the reaction HCOOH* → HCOO* + H* on Ir(111) precovered with 3.1 acac per nm², 1.61 nm² cell, acac: acetylacetonate by optB88-vdW//rev-vdW-DF2 (remark: the same calculation in rev-vdW-DF2 missed its lab check on clean surfaces' barriers; the layer rearranges into a lower form than its reference; the layer has a lower arrangement that the search missed; counts from the reactant's rearranged layer; the top may be too high, as its layer is in a higher form than the reactant's; the search may have missed a lower arrangement of the layer) → forward activation barrier from the adsorbed reactant 0.89 eV